DFT results

compound, symmetry, case, functional, remark, result
orthorhombic Ca₃Ge₂O₇, No. 36, -, DFT-r2SCAN, -, lattice thermal conductivity in its best direction at 300 K by the Boltzmann equation in r2SCAN 5.18 W/(m K)
Hg4Se3S, Pmn21, (110) surface, r²SCAN+rVV10, -, surface energy 0.25 J/m2
Cs6SiS4, P63mc, -, r²SCAN+rVV10, -, energy of formation -1.10 eV/atom
orthorhombic SrSb₃O₇, No. 62, -, DFT-r2SCAN, -, root-mean-square Fermi velocity 1.19 10⁵ m/s; plasma frequency along a 0.51 eV; plasma frequency along b 0.28 eV; plasma frequency along c 0.37 eV
LiSmMo2O8, P2/c, -, DFT-HSE06, 4f levels left out, calculated band gap 4.41 eV
trigonal Zn₄MgSe₅, No. 156, -, DFT-r2SCAN, -, lattice thermal conductivity in its best direction at 300 K by the Boltzmann equation in r2SCAN 13.69 W/(m K); mean lattice thermal conductivity with one isotope of each element at 300 K by the Boltzmann equation in r2SCAN 12.85 W/(m K); share of the heat-carrying phonons' scattering that is by four-phonon collisions at 300 K by the Boltzmann equation in r2SCAN 14.3 %; free path beyond which half of the heat is carried at 300 K by the Boltzmann equation in r2SCAN 80.5 nm; lattice thermal conductivity along a at 300 K by the Boltzmann equation in r2SCAN 13.69 W/(m K); lattice thermal conductivity along b at 300 K by the Boltzmann equation in r2SCAN 13.69 W/(m K)
tetragonal CuMg₃Sc₄, No. 123, -, anisotropic Eliashberg theory in PBEsol, -, superconducting temperature by anisotropic Eliashberg theory 0.9 K
tetragonal BeAg₂SiTe₄(102) surface, No. 82, -, r²SCAN+rVV10, -, surface energy 0.49 J/m2
tetragonal CaB₂C₂(001) surface, No. 140, -, r²SCAN+rVV10, -, surface energy 1.57 J/m2
trigonal V₃SCl₇(0001) surface, No. 156, -, r²SCAN+rVV10, -, surface energy 0.13 J/m2
Ca3Zr2O7, Cmcm, -, "PBE0, of the electrons alone, at long wavelengths", -, birefringence 0.025; refractive index 1.935
chalcopyrite copper aluminum selenide, -, -, "r²SCAN+rVV10, quasi-harmonic to first order", -, mean linear thermal expansion from 300 to 1000 K by r2SCAN 8.4 10⁻⁶/K; thermal pressure coefficient at 300 K by r2SCAN 1.70 MPa/K; mean Grüneisen parameter at 300 K by r2SCAN 0.96; mean linear thermal expansion at 300 K by r2SCAN 7.7 10⁻⁶/K; thermal expansion along a at 300 K by r2SCAN 9.2 10⁻⁶/K; thermal expansion along b at 300 K by r2SCAN 9.2 10⁻⁶/K
tetragonal Sn₂ZnBeAs₄, No. 82, "temperature: 300, bands: hse06, carriers: electrons, doping: 19", perturbation theory (r²SCAN), -, "electronic permittivity, as AMSET was given it 12.4"
monoclinic MgSr₂Li₄Ge₂N₆, No. 12, -, DFT-r2SCAN, -, energy of formation -0.69 eV/atom
orthorhombic Al₆Fe, No. 63, -, "phonons alone in r²SCAN, at 300 K", -, mean free path of electrons at 300 K in r2SCAN 7.0 nm
rhombohedral Ti₃O₂(11-23) surface, No. 167, -, DFT-r2SCAN, -, surface energy 1.70 J/m2
NaPrO2, I41/amd, -, DFT-r2SCAN, -, volume 15.8 Å³/atom
orthorhombic FeAg₂SiS₄, No. 31, -, DFT-r2SCAN, -, shear modulus 18 GPa; Young's modulus 51 GPa
trigonal Ag₂CaSe₂, No. 164, -, rev-vdW-DF2, -, volume 22.9 Å³/atom
hexagonal SnGaCa(0001) surface, No. 194, -, r²SCAN+rVV10, -, surface energy 0.89 J/m2
rhombohedral Mo₂Ba₃O₉, No. 167, -, r²SCAN+rVV10, -, volume 14.4 Å³/atom
orthorhombic AlLa₃O₆, No. 36, -, the Bethe-Salpeter equation for an X-ray absorption spectrum (on r²SCAN's bands), at one of O's 4 sites, cross-section at the first peak of the O K edge by the Bethe-Salpeter equation 1.81 Mb
trigonal magnesium dibromide, No. 164, -, r²SCAN+U, -, volume 28.0 Å³/atom
orthorhombic ZnLa₂O₄, No. 64, -, DFT-r2SCAN, -, density 6.88 g/cm³; energy above competing phases 57 meV/atom; cohesive energy 6.00 eV/atom
rhombohedral Zn₄SeS₃(11-23) surface, No. 160, -, r²SCAN+rVV10, -, surface energy 0.81 J/m2
Sc2GaSn3, I41/amd, -, DFT-r2SCAN, -, density 6.46 g/cm³; energy above competing phases 35 meV/atom; cohesive energy 3.90 eV/atom; states at Fermi level 0.44 per eV per atom
orthorhombic CoFeB, No. 69, "j: 0.95, double counting: fixed, bands: r2scan, kelvin: 600", r²SCAN+DMFT at 600 K with J = 0.95 eV and a fixed double counting, -, resistivity's change with a tenth of the assumed scattering rate 15 %; paramagnet's electronic thermal conductivity at 600 K by DMFT 16.9 W/(m K)
tetragonal MgCu₂GeSe₄, No. 121, -, DFT-r2SCAN, -, calculated band gap 0.46 eV
beta-hafnium molybdate, -, -, r²SCAN+rVV10, -, lattice thermal conductivity along a at 300 K by the Boltzmann equation in r2SCAN 2.59 W/(m K); lattice thermal conductivity along b at 300 K by the Boltzmann equation in r2SCAN 2.02 W/(m K); lattice thermal conductivity along c at 300 K by the Boltzmann equation in r2SCAN 2.73 W/(m K); free path beyond which half of the heat is carried at 300 K by the Boltzmann equation in r2SCAN 13.3 nm; mean lattice thermal conductivity with one isotope of each element at 300 K by the Boltzmann equation in r2SCAN 2.57 W/(m K); share of the heat-carrying phonons' scattering that is by four-phonon collisions at 300 K by the Boltzmann equation in r2SCAN 18.7 %
tetragonal InZn₄Ag₅, No. 123, -, DFT-r2SCAN, -, volume 16.4 Å³/atom
orthorhombic dihafnium sulfide, No. 58, -, DFT-r2SCAN, -, ratio of the second-greatest to the greatest of the three principal plasma energies 0.46; share of sunlight that a flat surface absorbs 45 %; transmittance of daylight through a film 10 nm thick 22 %; plasmonic quality −ε1/ε2 at 633 nm 0.00; reflectance at 633 nm 51 %; contrast of the reflectance between polarisations at 633 nm 3 points
orthorhombic MoLaO₃, No. 62, temperature: 300, Boltzmann equation in r²SCAN+U, without scattering by spins, mean lattice thermal conductivity in r2SCAN+U at 300 K 5.25 W/(m K); lattice thermal conductivity in its worst direction at 300 K by the Boltzmann equation in r2SCAN+U 5.04 W/(m K); ratio of the best direction's lattice thermal conductivity to the worst's at 300 K by the Boltzmann equation in r2SCAN+U 1.08